When the bcc Mo(110)/2-atomic-layer hcp Ru(0001)/bcc Mo(110) sandwich (layers named in order from the bottom, domain matching 14:15:14 in surface cells, strain within 1.8%, close-packed rows offset in azimuth by 11° then 11° relative to the preceding layer) is calculated with DFT (r2SCAN) (remark: an idealized interface; a layer is distorted or partly rebuilt), the lower molybdenum net Bader charge per unit area is 3.3 e/nm², the Bader charge transfer per unit area, Ru (positive when the Ru donates electrons) is -6.7 e/nm² and the net charge per unit area of the top Mo from Bader analysis is 3.3 e/nm².
When the bcc Mo(110) / CsCl-type RhAl(110) junction (listed from the bottom up, matched at 4:2 surface cells, strained by up to 2.9%, close-packed rows parallel) is calculated with DFT (r2SCAN) (remark: an idealized interface), the lower molybdenum net Bader charge per unit area is 0.1 e/nm² and the net Bader charge per unit area of the upper RhAl is -0.1 e/nm².
When the Mo/TiN/Mo trilayer of bcc Mo(110) and N-terminated rock-salt TiN(111), 11 atomic planes thick (bottom layer first, 10, 9 and 10 surface cells matched in that order, strain at most 0.9%, close-packed rows parallel) is calculated with DFT (r2SCAN) (remark: an idealized interface), the lower molybdenum net Bader charge per unit area is 9.8 e/nm², the net charge per unit area of the TiN from Bader analysis is -19.6 e/nm² and the net charge per unit area of the top Mo from Bader analysis is 9.8 e/nm².
We ran DFT (r2SCAN) on the bcc molybdenum (110) junction with an approximately 10 Å thick melt-quenched TaN film at the interface (energetically most favorable of 3 small supercell samples, bottom-to-top layer order, in-plane alignment with close-packed rows parallel) (remark: a learned potential made the glass) and found that its lower molybdenum net Bader charge per unit area is 1.5 e/nm², its net charge per unit area of the TaN from Bader analysis is -4.5 e/nm² and its net charge per unit area of the top Mo from Bader analysis is 2.9 e/nm².
When the bcc Mo(110) / about 7 Å of melt-quenched Mo2O5 / bcc Mo(110) junction (the lowest in energy of 3 small samples, listed from the bottom up, close-packed rows parallel) is calculated with DFT (r2SCAN) (remark: a learned potential made the glass; the film has reacted with the leads), the lower molybdenum net Bader charge per unit area is 9.7 e/nm², the net charge per unit area of the Mo2O5 from Bader analysis is -17.3 e/nm² and the net charge per unit area of the top Mo from Bader analysis is 7.6 e/nm².